ZnBe3Se4 (zinc beryllium selenide) (space group P-43m, no. 215), (100)-oriented surface, top layer a half-occupied layer of Be, then 2 Se by DFT (r2SCAN) => out-of-plane displacement of outer beryllium atoms (positive away from the slab centre) -1.14 angstrom
thallium fluoride (TlF) (space group Pbcm, no. 57) by r2SCAN+rVV10 => monolayer electron affinity χ 2.13 eV, layer thickness between outermost atomic planes 3.20 angstrom, center-to-center distance between adjacent layers in the bulk 6.05 angstrom, shortest interlayer contact 3.66 angstrom
(001)-oriented Na2CuV2O4F6·2H2O surface (space group P2_1/c, no. 14), top layer H, then H and O, from the bulk band edges by hybrid DFT (HSE06) => ionization energy 7.43 eV
Mg3Hf2ZrN6 (magnesium hafnium zirconium nitride) (space group C2/m, no. 12), (111)-oriented surface, top layer MgHfN2, then MgZrN2 by DFT (r2SCAN) => isotropic part of the surface stress tensor (positive for tension) 0.4 N/m
Ti2VIn intermetallic (space group P4/mmm, no. 123), (100)-oriented surface, top layer a half-occupied layer of Ti, then VIn by DFT (r2SCAN) => local magnetic moment of the topmost Ti atoms 1.12 μB
kawazulite (Bi2Te2Se), Se self-interstitial by r2SCAN+rVV10 with HSE06 band edges (remark: further charges may be stable) => (2+/0) thermodynamic transition level above the valence band edge 0.18 eV, (2+/0) thermodynamic transition level below the conduction band edge 0.52 eV
Zn4TeSe3 (space group P-43m), Te on Zn's site by DD-RSH-CAM => (−/2−) thermodynamic transition level above the valence band edge 2.13 eV, (−/2−) thermodynamic transition level below the conduction band edge 0.48 eV
K3Al2As3 (potassium aluminum arsenide) (space group P2_1/m, no. 11), As on the Al site by r2SCAN+rVV10 with HSE06 band edges (remark: further charges may be stable) => (+/0) thermodynamic transition level above the valence band edge 0.48 eV, (+/0) thermodynamic transition level below the conduction band edge 1.60 eV, (0/2−) thermodynamic transition level above the valence band edge 1.26 eV, (0/2−) thermodynamic transition level below the conduction band edge 0.83 eV
(011)-oriented Ge3F8 surface (space group P2_1/c, no. 14), top layer Ge, then F, from the bulk band edges by r2SCAN+rVV10 => EA 3.31 eV
Ni3Pt intermetallic (space group Pmmm, no. 47), (010)-oriented surface, top layer NiPt, then 2 Ni and, on the other side, top layer 2 Ni, then NiPt by DFT (r2SCAN) => average surface energy of the two slab faces 2.30 J m⁻², mean direction-averaged surface stress (tensile positive) 1.8 N/m
Cu2GaBS4 (space group I-4), Cu vacancy, site 2c at 0 0.5 0.25, in the growth that favours it most by r2SCAN with HSE06 band edges => E_form at the VBM (q = 0) 0.83 eV, E_form at the VBM (q = -1) 1.00 eV
chalcopyrite MgSnAs2, Li replacing Mg, in the growth that favours it most by r2SCAN+rVV10 with HSE06 band edges => E_form at the VBM (q = 0) 1.20 eV, E_form at the VBM (q = -1) 1.23 eV
ordered Mg0.5Cd0.25Zn0.25Se (space group I-42m, no. 121), N replacing Se by r2SCAN+rVV10 with HSE06 band edges => number of unpaired spins in charge state +1 0.00, number of unpaired spins in charge state 0 1, number of unpaired spins in charge state -1 0.00
Sn5W8O22 (tin tungsten oxide) (space group P6_3/m, no. 176), vacant W site, site 12i at 0.06 0.22 0.56 by hybrid DFT (HSE06) (remark: further charges may be stable) => (−/2−) thermodynamic transition level above the valence band edge 1.36 eV, (−/2−) thermodynamic transition level below the conduction band edge 0.99 eV, (2−/3−) thermodynamic transition level above the valence band edge 1.73 eV, (2−/3−) thermodynamic transition level below the conduction band edge 0.62 eV, (3−/4−) thermodynamic transition level above the valence band edge 1.91 eV, (3−/4−) thermodynamic transition level below the conduction band edge 0.44 eV
half-Heusler MgCuSb by DFT (r2SCAN) => nearest-neighbour bond length d(Cu–Sb) 2.68 angstrom, nearest-neighbour bond length d(Mg–Cu) 2.68 angstrom
TaTe3 (tantalum telluride) (space group Cmcm, no. 63), (041)-oriented surface, top layer Te, then Te, Ta and Te by r2SCAN+rVV10 => surface energy 0.35 J m⁻²
MgPtSe2 (space group Immm) by r2SCAN+rVV10 => volume 22.6 A^3/atom
Sr2Ca(BO3)2 (space group R-3m, no. 166), N replacing O by DD-RSH-CAM (remark: The perfect crystal gains by a distortion that a defect or a carrier set off in another calculation, so it is probably unstable at 0 K, and these numbers are for the undistorted form) => (+/0) thermodynamic transition level above the valence band edge 1.68 eV, (+/0) thermodynamic transition level below the conduction band edge 5.55 eV, (0/−) thermodynamic transition level above the valence band edge 4.08 eV, (0/−) thermodynamic transition level below the conduction band edge 3.15 eV
(100)-oriented tetragonal lead titanate surface, top layer a half-occupied layer of PbO, then TiO2 by DFT (r2SCAN) => isotropic part of the surface stress tensor (positive for tension) 1.9 N/m
TiO2 (space group I41/amd), Ag migration by the interstitial mechanism, anatase, charge +1 by hybrid DFT (HSE06) => three-dimensional migration energy 0.82 eV
(001)-oriented Ni3Fe4(PO4)6 surface (space group P-1, no. 2), top layer a half-occupied layer of O, then FeO, from the bulk band edges by r2SCAN+U => EA 5.11 eV
molybdenum trioxide (MoO3) (space group P6_3/m, no. 176), S replacing O, site 6h at 0.01 0.28 0.25 by r2SCAN with HSE06 band edges (remark: further charges may be stable) => (2+/0) thermodynamic transition level above the valence band edge 2.05 eV, (2+/0) thermodynamic transition level below the conduction band edge 2.27 eV
corundum alumina, O vacancy (Va_O) diffusion, q = +2 by hybrid DFT (HSE06) (remark: not checked against measurements) => E_m (third-shortest jump, 2.73 Å) 1.97 eV
(11-20)-oriented willemite-type zinc germanate surface, top layer O, then 2 O by DFT (r2SCAN) => out-of-plane displacement of outer oxygen atoms (positive away from the slab centre) -0.10 angstrom
Ca2MnGaO5 (space group Ima2), (100) surface, ending in O over Ca by DFT (r2SCAN) => work function φ 2.52 eV
(100)-oriented low-temperature germanium disulfide surface (space group Fdd2, no. 43), top layer a half-occupied layer of Ge, then S by r2SCAN+rVV10 => surface energy 0.64 J m⁻²
monoclinic hafnium oxide, Nb–La complex (Nb_Hf–La_Hf) by hybrid DFT (HSE06) => complex binding energy for Fermi level in the middle of the gap (positive means attraction) 0.38 eV, complex binding energy for Fermi level at the conduction band minimum (positive means attraction) -0.11 eV, complex binding energy for neutral defects (positive means attraction) 3.40 eV
Ag2HgGeS4 (space group Pc), neutral Ge vacancy, Ge-rich by DFT (r2SCAN) => formation energy E_f 3.34 eV
CuCoO3 (copper cobalt oxide) (space group R-3, no. 148), (0001)-oriented surface, top layer Cu, then 3 O by r2SCAN+U => isotropic part of the surface stress tensor (positive for tension) -0.1 N/m
C21H14BrClN2 (space group P-1, no. 2), vacant H site, site 2i at 0.3 0.9 0.09 by r2SCAN+rVV10 with HSE06 band edges (remark: further charges may be stable) => 0–0 transition energy for hole capture starting from charge state -1 3.21 eV, lattice reorganization energy λ (h⁺ capture, initial q = -1) 0.50 eV, ⟨ħω⟩ (h⁺ capture, initial q = -1) 104 meV, classical hole capture barrier from the configuration coordinate diagram (initial charge -1) 3.68 eV, PL peak position for radiative hole capture by the -1 charge state 2.71 eV, emission linewidth at 300 K for hole capture by the -1 charge state 0.55 eV
lithium tetrabromogallate (LiGaBr4) (space group P2_1/c, no. 14), (010)-oriented surface, top layer Li, then Br, from the bulk band edges by hybrid DFT (HSE06) => ionization energy 7.94 eV
ScSbSe3 (space group R3m, no. 160), Pm replacing Sb by r2SCAN+rVV10 with HSE06 band edges (remark: further charges may be stable; 4f levels left out) => (0/2−) thermodynamic transition level above the valence band edge 0.72 eV, (0/2−) thermodynamic transition level below the conduction band edge 0.52 eV, (2−/4−) thermodynamic transition level above the valence band edge 0.88 eV, (2−/4−) thermodynamic transition level below the conduction band edge 0.36 eV